According to r2SCAN+rVV10+SOC, a substitutional In impurity at the Tl site (next to 3 S) in Tl$_3$SCl (C2/m) (substitution level 1/18) has a substitution energy of -0.16 eV.
According to HSE, a substitutional Ni impurity at the Co site in Al$_3$CoSc$_2$ (P6$_3$/mmc) (25% Ni-doped) has a mean density of states in a window of roughly ±0.4 eV centred on E$_F$ of 0.456 states/eV per atom.
At the GGA-PBEsol level, the neutral Na vacancy (site 1 of 2) in PbNiNa$_2$O$_4$ (P2/m) (supercell of 32 atoms) shows a calculated energy gap between occupied and unoccupied states of 0.000 eV.
At the LDA level, AuKRbAs (Ama2) (remark: doubtful: it includes the strain energy of another functional's geometry) shows a formation energy of -0.50 eV per atom.
At the HSE level, Rb$_2$K$_4$SbBi (Amm2) shows a lattice constant a of 10.84 Å, a b lattice parameter of 6.333 Å, a cell length c of 10.96 Å, a ρ of 2.903 g cm⁻³, a mean nearest-neighbour distance of 3.596 Å and a mean Sb–neighbor distance (11 nearest neighbors) of 3.870 Å.
At the PBEsol+D3(BJ) level, Na4MgZnCl4Br4 (Immm) (remark: doubtful: it includes the strain energy of another functional's geometry) shows a formation energy of -1.70 eV per atom.
According to r2SCAN+SOC, InY$_5$Se$_4$ (I4/m) has a mean density of states in a window of roughly ±0.4 eV centred on E$_F$ of 0.341 states/eV per atom.
According to r2SCAN+rVV10, a neutral Ra vacancy in Ra2YOsO6 (I4/mmm) (40-atom cell) (remark: not the ground state) has a calculated max. energy gap near E$_F$ of 0.281 eV and a calculated energy gap between occupied and unoccupied states of 0.000 eV.